- clean GaN(000-1)-2×2 with Ga adatoms, reaction PH3(g) → PH2* + H* (dissociative adsorption; PH2 goes to the Ga adatom and H to the N rest atom) at an adatom and the nearest rest atom (bare Ga and bare N), 1.05 nm² cell: rev-vdW-DF2//r2SCAN+rVV10 (remark: not checked against measurements) reaction energy relative to the separated reactants -3.00 eV
- amorphous Ga-Zn oxide (Ga:Zn = 1:2), Ga atom (with a share of the trapped electrons; neighbours O at 1.84, 1.91 and 1.94 Å; nearest metal Ga at 2.47 Å; 2.56 Å from the defect) at interstitial H (charge -1; as a hydroxyl; nearest metals Zn at 2.4 Å, Zn at 2.5 Å, Ga at 2.6 Å, Zn at 2.7 Å and Ga at 3.2 Å): HSE06 on r2SCAN geometries (remark: such values missed their lab check; a learned potential made the glass; the structure isn't a minimum in HSE06; metals trap two of the electrons, and in HSE06 such forms are almost never as stable as charge +1; includes a lasting rearrangement of the glass) nuclear quadrupole coupling constant C_Q of ⁷¹Ga -22.7 MHz, asymmetry η_Q of the quadrupole coupling tensor 0.87
- sinoite (Si₂N₂O), B–O complex (B_Si–O_N), charge +1, spin 1/2, about C1 symmetry, nucleus: N with 1 B at 1.55 Å and 2 Si at 1.82 to 1.84 Å, with the most spin: HSE06 ¹⁴N Fermi contact hyperfine constant 31.7 MHz, dipolar hyperfine coupling T of ¹⁴N (A∥ = A_iso + 2T) 38.7 MHz, ¹⁴N NQCC 3.72 MHz, asymmetry of the EFG tensor 0.30, spin density integrated over the atom's Voronoi cell 0.796 electrons, N_s↑ − N_s↓ in the atom's PAW sphere 0.021 electrons
- reaction CO* → C* + O* on Si-terminated NiSi2(111) precovered with 7.8 CO per nm², 1.15 nm² cell: optB88-vdW//rev-vdW-DF2 (remark: the same calculation in rev-vdW-DF2 missed its lab check on clean surfaces' barriers; the layer has a lower arrangement that the search missed; the surface itself rearranges; the layer is metastable) E_a,app (from the gas-phase reactant) 0.79 eV, change in apparent activation energy relative to the clean surface, both measured from the gas phase -0.37 eV